Simulation summary

Calculations on an isolated slab with 8 metal-atom layers built from bulk P42/nmc ZrO2 in the (001) orientation (H2O adsorbed on both surfaces at 2 per 26 Å² each, indexed to lattice parameters 3.6, 3.6 and 5.2 Å) with r²SCAN+rVV10 (remark: not checked against measurements; it may have no barrier to the lower form; only metastable) yield a spacing between cation layers 1 and 2 (counted from the surface, mean of both faces) of 2.570 Å, a spacing between cation layers 2 and 3 (counted from the surface, mean of both faces) of 2.579 Å, a spacing between cation layers 3 and 4 (counted from the surface, mean of both faces) of 2.589 Å and a spacing between cation layers 4 and 5 (counted from the surface, mean of both faces) of 2.593 Å.
With r²SCAN+rVV10, we obtain for a free-standing (101) film of 8 cation layers cut from polar orthorhombic (Pca21) HfO2 (polar axis c, with 3 × (O replaced by 2 F) on each face per 36 Å² cell) (remark: not checked against measurements; it may have no barrier to the lower form; only metastable) a spacing between cation layers 1 and 2 (counted from the polarization's positive face) of 1.784 Å, a spacing between cation layers 2 and 3 (counted from the polarization's positive face) of 1.948 Å, a spacing between cation layers 3 and 4 (counted from the polarization's positive face) of 1.789 Å, a spacing between cation layers 4 and 5 (counted from the polarization's positive face) of 1.820 Å, a spacing between cation layers 5 and 6 (counted from the polarization's positive face) of 1.919 Å and a spacing between cation layers 6 and 7 (counted from the polarization's positive face) of 1.899 Å.
Calculations on a free-standing (112) film of 8 cation layers cut from tetragonal (P42/nmc) Hf0.5Zr0.5O2 (indexed on a 3.6 × 3.6 × 5.2 Å cell, Hf and Zr in alternate planes, at -3% biaxial strain, bare) with r²SCAN+rVV10 (remark: not checked against measurements; the film left that phase as it relaxed, and what it became depends on the search) yield a spacing between cation layers 1 and 2 (counted from the surface, mean of both faces) of 1.688 Å, a spacing between cation layers 2 and 3 (counted from the surface, mean of both faces) of 2.006 Å, a spacing between cation layers 3 and 4 (counted from the surface, mean of both faces) of 2.024 Å and a spacing between cation layers 4 and 5 (counted from the surface, mean of both faces) of 1.947 Å.
With r²SCAN+rVV10, we obtain for a substrate-free ultrathin film of anatase-type TiO2 (parent space group I41/amd, (112) orientation, 6 cation layers) (adsorbate density 3 HF/29 Å² on each face) (remark: not checked against measurements) a spacing between cation layers 1 and 2 (counted from the surface, mean of both faces) of 2.330 Å, a spacing between cation layers 2 and 3 (counted from the surface, mean of both faces) of 2.339 Å and a spacing between cation layers 3 and 4 (counted from the surface, mean of both faces) of 2.331 Å.
Calculations on a free-standing β-Ga2O3 (010) slab (C2/m phase) with 10 cation layers (HF adsorbed on both surfaces at 7 per 69 Å² each, indexed to lattice parameters 12.2, 3.0 and 5.8 Å) with r²SCAN+rVV10 (remark: not checked against measurements) yield a spacing between cation layers 1 and 2 (counted from the surface, mean of both faces) of 1.654 Å, a spacing between cation layers 2 and 3 (counted from the surface, mean of both faces) of 1.454 Å, a spacing between cation layers 3 and 4 (counted from the surface, mean of both faces) of 1.565 Å, a spacing between cation layers 4 and 5 (counted from the surface, mean of both faces) of 1.488 Å and a spacing between cation layers 5 and 6 (counted from the surface, mean of both faces) of 1.547 Å.